First-principles data

β-Si3N4(0001) with 6.0 Cl and 6.0 NH per nm², etch step (*N)2(*NH)SiCl + H2O(g) → (*N)2SiCl(OH)···*NH2 (H2O adding across the Si-N back bond (to *NH)), 1.50 nm² cell
functional: r²SCAN+rVV10
Si-O distance at the transition state (a bond that the reaction forms): 1.88 Å
N-H distance at the transition state (a bond that the reaction forms): 1.24 Å
oxygen–hydrogen separation in the transition state for the bond that breaks: 1.22 angstrom
transition-state imaginary frequency ν‡ (lower limit): 1010 cm-1

Ge(111) with a single hydrogen atom chemisorbed on each first-layer germanium atom, etch step (*Ge)SiF3 + H2O(g) → *GeH + SiF3(OH)(g) (H2O breaking the last Si-Ge back bond), 1.25 nm² supercell
functional: r²SCAN+rVV10
Si-O distance at the transition state (a bond that the reaction forms): 1.74 Å
Ge-H distance at the transition state (a bond that the reaction forms): 1.97 Å
oxygen–hydrogen separation in the transition state for the bond that breaks: 1.11 angstrom
silicon–germanium separation in the transition state for the bond that breaks: 3.00 angstrom
transition-state imaginary frequency ν‡ (lower limit): 665 cm-1